formula  symmetry  case  theory  remark  result
Ta  Im-3m  Co on Ta's site at the ⟨100⟩ edge dislocation, Burgers vector ⟨100⟩, line along ⟨011⟩, glide plane (011), one defect per 9.3 Å of line  GGA-PBEsol  -  distance from Co to its nearest atom (in the bulk) 2.76 Å; Löwdin charge of Co (in the bulk) 0.42 e
hexagonal Ti  P6₃/mmc  substitutional Co on the Ti site at the maximum of the generalized stacking fault energy (GSFE) curve for 1/3[-12-10] slip on the (10-10) plane  r²SCAN  this method probably overstates the magnetism  distance from Co to its nearest atom (on the site nearest the fault plane) 2.46 Å; distance from Co to its nearest atom (far from the fault) 2.604 Å